Calculated properties

When the C_Se + V_Se pair on opposite faces of a free-standing 2H-WSe2 monolayer is calculated with DFT-HSE06, the stable charge state at midgap Fermi level is 0.00 e, the most positive stable charge state is 0.00 e and the lowest stable charge state is -1 e.

We ran DFT-HSE06 on chlorine on the nitrogen site in freestanding monolayer h-BN (remark: a further charge may be stable; a charge is only barely stable) and found that its stable charge state at midgap Fermi level is 0.00 e, its most positive stable charge state is 1 e and its lowest stable charge state is -1 e.

We ran DFT-HSE06 on substitutional defect Ru_Mo in an unsupported 2H-MoTe2 sheet one monolayer thick and found that its stable charge state at midgap Fermi level is 0.00 e, its most positive stable charge state is 1 e and its lowest stable charge state is -1 e.

When an adatom of Bi on free-standing monolayer 2H-MoSe2 is calculated with r²SCAN+rVV10, the stable charge state at midgap Fermi level is 0.00 e.

When substitutional defect Y_S in an unsupported 2H-WS2 sheet one monolayer thick is calculated with DFT-HSE06, the stable charge state at midgap Fermi level is 0.00 e, the most positive stable charge state is 1 e and the lowest stable charge state is -1 e.

We ran DFT-HSE06 on a single Bi atom adsorbed on a suspended 2H-MoS2 monolayer and found that its stable charge state at midgap Fermi level is 0.00 e, its most positive stable charge state is 1 e and its lowest stable charge state is 0.00 e.

We ran DFT-HSE06 on intralayer interstitial N in free-standing monolayer SnSe2 (1T phase) and found that its stable charge state at midgap Fermi level is 0.00 e, its most positive stable charge state is 1 e and its lowest stable charge state is -1 e.

When free-standing InSe monolayer with As at the Se site is calculated with r²SCAN+rVV10, the stable charge state at midgap Fermi level is -1 e.